DFT results

Formula	System	Theory	Remark	Diffuseness 1 - p of electron scattering (share of drift momentum lost, 0 if specular)	Added resistivity times thickness per surface of a thick film (averaged over current directions) [μΩ cm nm]	Added resistivity times thickness per surface of a thick film (current along [011], parallel to the steps) [μΩ cm nm]	Added resistivity times thickness per surface of a thick film (current along [01-1], across the steps) [μΩ cm nm]
fcc Ir(100) roughened by a half-monolayer strip of its own atoms between two straight steps	steps about 13.6 Å apart, 74 Å² surface cell	r2SCAN + Boltzmann transport	this method missed its lab check	0.546	4.05	3.11	4.99